Calculated properties

monoclinic HfO2, Hf-site vanadium, charge state 0, total spin 1/2, approximate point group C1 by PBEsol on HSE06 geometries => combined contribution of all hafnium atoms to the net spin magnetisation 0.02 electrons, combined contribution of all oxygen atoms to the net spin magnetisation 0.00 electrons, combined contribution of all vanadium atoms to the net spin magnetisation 0.97 electrons